DFT results

ZrSn3S8 (space group P3m1), P substituting for S (site 4 of 8), 1 in 24 by DFT-LDA → cell spin magnetic moment 1 Bohr magnetons, maximum local spin moment 0.210 Bohr magnetons
V₂Te₃ (space group R-3c, rhombohedral), neutral interstitial Te, 30-atom host supercell by HISS → cell spin magnetic moment 0.171 Bohr magnetons, maximum local spin moment 2.664 Bohr magnetons
alpha-PbO₂, Lu-on-Pb substitution, substitution level 1/16 by r²SCAN → cell spin magnetic moment 1.021 Bohr magnetons, maximum local spin moment 0.468 Bohr magnetons
Ru₃Co (space group P-6m2, hexagonal), neutral vacancy on the Ru sublattice (next to 12 Ru), 36-atom host supercell by r²SCAN (remark: doubtful) → cell spin magnetic moment 15.66 Bohr magnetons
4Hb-TaS₂, vanadium-on-Ta substitution (site 1 of 2), substitution level 1/12 by rVV10 (remark: doubtful) → cell spin magnetic moment 1.79 Bohr magnetons
InAl3P3As (space group C2), neutral Al vacancy (next to 1 As and 3 P), 48-atom cell by GGA-PBEsol → cell spin magnetic moment 1 Bohr magnetons, maximum local spin moment 0.138 Bohr magnetons
ordered In₀.₅Ga₀.₅P₀.₇₅Sb₀.₂₅ (space group P1, triclinic), Zn-on-Ga substitution (site 2 of 2), substitution level 1/8 by HSE (remark: doubtful) → cell spin magnetic moment 0.000 Bohr magnetons, maximum local spin moment 0.000 Bohr magnetons
InSnI₃ (space group Cmcm, orthorhombic), S-on-I substitution (site 2 of 2), substitution level 1/18 by GGA-PBEsol → cell spin magnetic moment 1 Bohr magnetons, maximum local spin moment 0.220 Bohr magnetons
MgPd₃O₆ (space group Cmmm, orthorhombic), Li-on-Mg substitution, substitution level 1/4 by MVS (remark: doubtful) → cell spin magnetic moment 0.052 Bohr magnetons, maximum local spin moment 0.004 Bohr magnetons
SrInGeH (space group P3m1), neutral Sr vacancy, 36-atom cell by r2SCAN+D3(BJ)-ATM (remark: doubtful: the moment doesn't fit the electron count, so bands are partly filled on this k-mesh) → cell spin magnetic moment 0.750 Bohr magnetons, maximum local spin moment 0.087 Bohr magnetons
Cs₃CoCl₅ (space group I4/mcm, tetragonal), neutral Li interstitial, 36-atom host supercell by GGA-PBEsol → cell spin magnetic moment 11 Bohr magnetons, maximum local spin moment 2.290 Bohr magnetons
wolframite-type ScNbO₄ (space group P2/c, monoclinic), Mo-on-Sc substitution, substitution level 1/4 by GGA-PBEsol → cell spin magnetic moment 3 Bohr magnetons, maximum local spin moment 1.588 Bohr magnetons
MgV₂HfO₆ (space group R3, rhombohedral), Ta-on-Hf substitution, substitution level 1/4 by r²SCAN → cell spin magnetic moment 17 Bohr magnetons, maximum local spin moment 1.789 Bohr magnetons
ordered In₀.₅Ga₀.₅S₀.₅Te₀.₅ (space group Pm, monoclinic), neutral vacancy on the In sublattice (next to 1 In and 3 Te), 32-atom host supercell by GGA-PBEsol (remark: doubtful: the moment doesn't fit the electron count, so bands are partly filled on this k-mesh) → cell spin magnetic moment 0.828 Bohr magnetons, maximum local spin moment 0.129 Bohr magnetons
Sr₃CaIrO₆ (space group R-3c, rhombohedral), F-on-O substitution, substitution level 1/24 by r²SCAN → cell spin magnetic moment 3 Bohr magnetons, maximum local spin moment 0.511 Bohr magnetons
In₅AlP₃As₃ (space group P1, triclinic), neutral interstitial P, 24-atom host supercell by PBEsol+D3 (remark: doubtful) → cell spin magnetic moment 0.330 Bohr magnetons, maximum local spin moment 0.044 Bohr magnetons
ScAlTiO₅ (space group Cmc2₁, orthorhombic), F-on-O substitution (site 4 of 5), substitution level 1/30 by r2SCAN+rVV10 → cell spin magnetic moment 1 Bohr magnetons, maximum local spin moment 0.612 Bohr magnetons
wurtzite GaN, Ni-on-Ga substitution, substitution level 1/18 by DFT-LDA → cell spin magnetic moment 3 Bohr magnetons, maximum local spin moment 1.593 Bohr magnetons
Fe-langasite Sr₃Fe₃Si₂SbO₁₄, Ni-on-Fe substitution, substitution level 1/6 by BEEF-vdW (remark: not the ground state) → cell spin magnetic moment 28 Bohr magnetons, maximum local spin moment 3.953 Bohr magnetons
Hg6SSe5 (space group C2), Sb substituting for Se (site 2 of 3), 1 in 15 by vdW-DF2 (remark: doubtful) → cell spin magnetic moment 0.334 Bohr magnetons, maximum local spin moment 0.073 Bohr magnetons
monoclinic YNbO₄, Mn-on-Y substitution, substitution level 1/4 by GGA-PBEsol → cell spin magnetic moment 4 Bohr magnetons, maximum local spin moment 3.283 Bohr magnetons
LiNb₃O₈ (space group P1, triclinic), neutral vacancy on the Nb sublattice (site 3 of 3), 36-atom host supercell by GGA-PBEsol (remark: doubtful: the moment doesn't fit the electron count, so bands are partly filled on this k-mesh) → cell spin magnetic moment 2.346 Bohr magnetons, maximum local spin moment 0.572 Bohr magnetons
V₄O₉N (space group P1, triclinic), near configuration by OFR2 → cell spin magnetic moment 2 Bohr magnetons, maximum local spin moment 1.140 Bohr magnetons
beta-Y2Si2O7 (space group C2/m), Ba substituting for Y, 1 in 6 by BLYP → cell spin magnetic moment 0.992 Bohr magnetons, maximum local spin moment 0.217 Bohr magnetons